First-principles data

According to B2GP-PLYP-D3(BJ)//ωB97X-D3(BJ), the gas-phase dissociation B2(OH)4 → HOBB(OH)2 + OH (parent molecule: tetrahydroxydiboron) (remark: not checked against measurements) has a bond dissociation energy at 0 K of 6.26 eV. At the ωB97M-V//ωB97X-D3(BJ) level, the gas-phase dissociation SiH2Ph → SiHPh + H (remark: not checked against measurements) shows a bond dissociation energy at 0 K of 2.67 eV. At the B2GP-PLYP-D3(BJ)//ωB97X-D3(BJ) level, the gas-phase dissociation ZnEt(NEt2) → ZnEt + NEt2 (remark: not checked against measurements) shows a bond dissociation energy at 0 K of 3.04 eV. According to PBE0-D3(BJ)//ωB97X-D3(BJ), the gas-phase dissociation Hf(MeCp)Me → HfMe + MeCp (remark: not checked against measurements) has a bond dissociation energy at 0 K of 4.31 eV. According to B2GP-PLYP-D3(BJ)//ωB97X-D3(BJ), the gas-phase dissociation GeMe2(SiH3) → GeMe2 + SiH3 (remark: not checked against measurements; a structure keeps a stray imaginary mode) has a bond dissociation energy at 0 K of 1.95 eV. According to r²SCAN-D4//ωB97X-D3(BJ), the gas-phase dissociation MeCHO → HCO + CH3 (parent molecule: acetaldehyde) (remark: not checked against measurements) has a bond dissociation energy at 0 K of 3.33 eV. At the B2GP-PLYP-D3(BJ)//ωB97X-D3(BJ) level, the reaction WSCl2(g) → WSCl(g) + Cl(g) (remark: not checked against measurements; a ground state's spin is unsure) shows a bond dissociation energy at 0 K of 4.64 eV. According to ωB97M-V//ωB97X-D3(BJ), the reaction SnH3(g) → SnH2(g) + H(g) (remark: not checked against measurements) has a bond dissociation energy at 0 K of 2.04 eV. According to CCSD(T)//ωB97X-D3(BJ), the reaction AlH2F(g) → AlHF(g) + H(g) (remark: not checked against measurements) has a bond dissociation energy at 0 K of 3.60 eV. At the r²SCAN-D4//ωB97X-D3(BJ) level, the gas-phase dissociation BCl2(NHMe) → BCl(NHMe) + Cl (remark: not checked against measurements) shows a bond dissociation energy at 0 K of 5.04 eV. According to r²SCAN-D4//ωB97X-D3(BJ), vapor-phase SiCl2(NH2)2 splitting into neutral SiCl2(NH2) and NH2 fragments (remark: not checked against measurements) has a bond dissociation energy at 0 K of 4.44 eV. According to B2GP-PLYP-D3(BJ)//ωB97X-D3(BJ), the gas-phase dissociation GeCl3(NiPr2) → GeCl3 + NiPr2 (remark: not checked against measurements) has a bond dissociation energy at 0 K of 3.14 eV. At the PBE0-D3(BJ)//ωB97X-D3(BJ) level, the reaction CBr3(g) → CBr2(g) + Br(g) (remark: not checked against measurements) shows a bond dissociation energy at 0 K of 2.52 eV. According to ωB97M-V//ωB97X-D3(BJ), the gas-phase dissociation TeCl(OMe) → Te(OMe) + Cl (remark: not checked against measurements) has a bond dissociation energy at 0 K of 2.72 eV. According to B2GP-PLYP-D3(BJ)//ωB97X-D3(BJ), the gas-phase dissociation V(OiPr) → V + OiPr (remark: not checked against measurements; a ground state's spin is unsure) has a bond dissociation energy at 0 K of 3.83 eV. According to ωB97M-V//ωB97X-D3(BJ), the reaction CFClI2(g) → CFI2(g) + Cl(g) (remark: not checked against measurements) has a bond dissociation energy at 0 K of 3.17 eV. According to ωB97M-V//ωB97X-D3(BJ), the gas-phase dissociation SnMe3(NC4H8) → SnMe3 + NC4H8 (ligand: pyrrolidino) (remark: not checked against measurements) has a bond dissociation energy at 0 K of 2.69 eV. According to PBE0-D3(BJ)//ωB97X-D3(BJ), the gas-phase dissociation MgS → Mg + S (remark: not checked against measurements) has a bond dissociation energy at 0 K of 2.09 eV. According to ωB97M-V//ωB97X-D3(BJ), the gas-phase dissociation GaMe2(dmp) → GaMe2 + dmp (dmp: 3-dimethylaminopropyl) (remark: not checked against measurements) has a bond dissociation energy at 0 K of 3.84 eV. According to ωB97M-V//ωB97X-D3(BJ), the gas-phase dissociation Ti(MeCp)F3 → TiF3 + MeCp (remark: not checked against measurements) has a bond dissociation energy at 0 K of 3.00 eV. According to CCSD(T)//ωB97X-D3(BJ), the gas-phase dissociation BBr3 → BBr2 + Br (remark: not checked against measurements) has a bond dissociation energy at 0 K of 4.19 eV. At the ωB97M-V//ωB97X-D3(BJ) level, the gas-phase dissociation Se(OMe)2 → Se(OMe) + OCH3 (remark: not checked against measurements) shows a bond dissociation energy at 0 K of 2.36 eV. According to B2GP-PLYP-D3(BJ)//ωB97X-D3(BJ), the gas-phase dissociation n-C6H14 → CH3CHCH2CH2CH2CH3 + H (parent molecule: hexane) (remark: not checked against measurements) has a bond dissociation energy at 0 K of 4.08 eV. According to ωB97M-V//ωB97X-D3(BJ), IrF → Ir + F (gas phase) (remark: not checked against measurements; includes a large, rough spin-orbit shift) has a bond dissociation energy at 0 K of 4.17 eV. According to CCSD(T)//ωB97X-D3(BJ), the gas-phase dissociation MnH → Mn + H (remark: not checked against measurements; a ground state's spin is unsure) has a bond dissociation energy at 0 K of 1.56 eV. At the r²SCAN-D4//ωB97X-D3(BJ) level, the reaction IrFCl2(g) → IrFCl(g) + Cl(g) (remark: not checked against measurements) shows a bond dissociation energy at 0 K of 2.77 eV. At the ωB97M-V//ωB97X-D3(BJ) level, the gas-phase dissociation SH(NMe2) → SH + NMe2 (remark: not checked against measurements) shows a bond dissociation energy at 0 K of 2.54 eV. At the r²SCAN-D4//ωB97X-D3(BJ) level, the gas-phase dissociation BMe2(NEtMe) → BMe(NEtMe) + CH3 (remark: not checked against measurements) shows a bond dissociation energy at 0 K of 3.97 eV. At the B2GP-PLYP-D3(BJ)//ωB97X-D3(BJ) level, the reaction NbOF2(g) → NbOF(g) + F(g) (remark: not checked against measurements) shows a bond dissociation energy at 0 K of 6.39 eV. According to B2GP-PLYP-D3(BJ)//ωB97X-D3(BJ), the gas-phase dissociation RhCp(py) → Rh(py) + Cp (py: pyridine) (remark: not checked against measurements) has a bond dissociation energy at 0 K of 4.19 eV. At the r²SCAN-D4//ωB97X-D3(BJ) level, the gas-phase dissociation Si(NHtBu)2 → Si(NHtBu) + NHtBu (remark: not checked against measurements) shows a bond dissociation energy at 0 K of 3.70 eV. At the PBE0-D3(BJ)//ωB97X-D3(BJ) level, the gas-phase dissociation SnF4(OMe2) → SnF3(OMe2) + F (remark: not checked against measurements) shows a bond dissociation energy at 0 K of 4.58 eV.